Task: estimate the r2SCAN result for Mg4RhNi [I422].
Answer: DOS within ~0.4 eV of E_F 0.436 states/eV per atom

Q: What does HSE06 give for vanadium on the gallium site in Ti2GaC MAX phase [P6_3/mmc] (with 12.5% vanadium)?
A: The DOS within ~0.4 eV of E_F is 0.340 states/eV per atom, the near-E_F spin polarization is 3.03 %, the total spin moment m_s of the cell is 3.02 μ_B and the maximum local spin moment is 2.444 μ_B.

Q: What does AM05 give for a neutral Ti vacancy (3-fold site) in Ti8CN4 [R-3m] (26-atom cell)?
A: The DOS within ~0.4 eV of E_F is 0.517 states/eV per atom.

Task: estimate the r²SCAN+D3(BJ)-ATM result for cubic Al [P4_132] (remark: doubtful).
Answer: DOS within ~0.4 eV of E_F 0.360 states/eV per atom

Q: What does r²SCAN+SOC give for a neutral gallium-on-zirconium antisite defect (site 1 of 2) in hexagonal Zr6GaAl [P-6m2] (supercell size: 48 atoms)?
A: The DOS within ~0.4 eV of E_F is 0.817 states/eV per atom.

Task: estimate the PBEsol result for a neutral Fe vacancy in TiFeNiAl [F-43m] (32-atom cell).
Answer: DOS within ~0.4 eV of E_F 0.663 states/eV per atom, near-E_F spin polarization 11.06 %, total spin moment m_s of the cell 3.509 μ_B and maximum local spin moment 0.509 μ_B

Q: What does MS-B86bl give for a neutral Rh-on-As antisite in BaFeRhAs2 [I-4m2] (25-atom cell) (remark: doubtful: the cells may be in different spin or electronic states, so their differences needn't come from the stated change)?
A: The DOS within ~0.4 eV of E_F is 0.684 states/eV per atom and the total spin moment m_s of the cell is 10.92 μ_B.

Task: estimate the LDA result for trigonal Pd25Ge9 [P-3].
Answer: DOS within ~0.4 eV of E_F 0.440 states/eV per atom

Q: What does AM05 give for a neutral Ag-on-S antisite (next to 1 Ag, 2 Cr and 1 Ta) in Ag2Cr3TaS8 [R-3m] (28-atom cell)?
A: The DOS within ~0.4 eV of E_F is 0.262 states/eV per atom, the near-E_F spin polarization is 3.30 %, the total spin moment m_s of the cell is 16.89 μ_B and the maximum local spin moment is 2.835 μ_B.

Q: What does LDA give for a neutral hafnium-on-titanium antisite defect in cubic HfTiNi4 [F-43m] (supercell size: 24 atoms)?
A: The DOS within ~0.4 eV of E_F is 1.012 states/eV per atom.

Q: What does OFR2 give for the neutral nitrogen interstitial in tetragonal Pd9Au2Zn [P4/mmm] (supercell size: 24 atoms) (remark: doubtful)?
A: The DOS within ~0.4 eV of E_F is 0.868 states/eV per atom.

Q: What does HSEsol give for silver on the iridium site in monoclinic Ca2Ir2GaAl [C2/c] (1/8 substitution)?
A: The DOS within ~0.4 eV of E_F is 0.363 states/eV per atom.

Q: What does HSE06 give for a neutral Ga-on-Rh antisite in LaRhGa3 [I4mm] (25-atom cell)?
A: The DOS within ~0.4 eV of E_F is 0.399 states/eV per atom.

Q: What does r²SCAN+D3(BJ) give for molybdenum on the niobium site in rhombohedral Hf2Nb2VC5 [R-3m] (1/8 substitution) (remark: doubtful: the cells may differ in a second way, such as a distortion that only some of them made, so their differences needn't come from the stated change)?
A: The DOS within ~0.4 eV of E_F is 0.292 states/eV per atom.

Q: What does HSE06 give for the neutral oxygen vacancy (site 1 of 4) in orthorhombic In3GeO6 [Cmc2_1] (supercell size: 40 atoms)?
A: The DOS within ~0.4 eV of E_F is 0.057 states/eV per atom.

Task: estimate the HISS result for tantalum on the scandium site in trigonal Sc2C [P-3m1] (1/18 substitution).
Answer: DOS within ~0.4 eV of E_F 0.540 states/eV per atom

Q: What does r2SCAN give for trigonal Ti2TaW2N5 [P3m1]?
A: The DOS within ~0.4 eV of E_F is 0.415 states/eV per atom.

Task: estimate the r2SCAN result for BaBi4O6Br2 [I4/mmm] (remark: doubtful).
Answer: DOS within ~0.4 eV of E_F 0.133 states/eV per atom

Q: What does HSE12 give for tetragonal MgPd4Zn3 [P4/mmm]?
A: The DOS within ~0.4 eV of E_F is 0.202 states/eV per atom, the polycrystalline shear modulus in the Voigt-Reuss-Hill approximation is 58.36 GPa, the aggregate Young's modulus Y (VRH) is 152.7 GPa, the elastic modulus C11 is 197.8 GPa, the elastic modulus C12 is 96.80 GPa and the elastic modulus C13 is 111.4 GPa.

Task: estimate the r2SCAN result for neutral interstitial fluorine in orthorhombic LiVF4 [Cmmm] (supercell size: 24 atoms).
Answer: DOS within ~0.4 eV of E_F 0.226 states/eV per atom, near-E_F spin polarization 100 %, total spin moment m_s of the cell 7 μ_B and maximum local spin moment 1.721 μ_B

Task: estimate the PBEsol result for rhombohedral Ga5N4As [R3m] (remark: doubtful: it relaxed to a cell whose proportions differ from the given one's by over 8%).
Answer: DOS within ~0.4 eV of E_F 0.129 states/eV per atom

Task: estimate the r2SCAN result for aluminum on the gallium site in monoclinic Y2GaTe [C2/c] (1/10 substitution).
Answer: DOS within ~0.4 eV of E_F 0.546 states/eV per atom

Task: estimate the PBEsol result for zinc on the manganese site in cubic V6MnIn [Pm-3] (1/4 substitution).
Answer: DOS within ~0.4 eV of E_F 1.070 states/eV per atom

Q: What does HSE06 give for trigonal InAuNiSn [P3m1]?
A: The DOS within ~0.4 eV of E_F is 0.360 states/eV per atom.